DSH run on 9R-ZnS in R3m finished: theoretical bandgap energy = 3.9 eV; vs measured: ZnS (zincblende, F-43m): band gap 3.54 eV (300 K, direct)
HSE06 hybrid DFT run on ordered Sn₀.₅Ge₀.₅O₂ in Cmmm, (100) biaxial strain, ε = +2.4% finished: theoretical bandgap energy = 2.5 eV
GW (G₀W₀@r2SCAN) run on SO₂ in Aea2, at 1 gigapascals finished: theoretical bandgap energy = 6.4 eV
r2SCAN meta-GGA run on Sn₃SeTe₂ in P3̄m1, ordered, space group P3̄m1, 17% unlike pairs finished: theoretical bandgap energy = 0.0 eV
HSE06 hybrid DFT run on ordered CdAs₀.₇₅P₁.₂₅ in P1 finished: theoretical bandgap energy = 2.0 eV
rev-vdW-DF2 run on Pb₆Se₅Te in C2/m, at 2 gigapascals finished: theoretical bandgap energy = 0.3 eV
evGW0@r2SCAN run on AgHg₂GaSe₃S in Cm finished: theoretical bandgap energy = 0.5 eV
PBEsol+DMFT run on VPt₂Al₄ in R3̄m, ε_[11̄00] = +1%, uniaxial (remark: not the ground state) finished: theoretical bandgap energy = 0.0 eV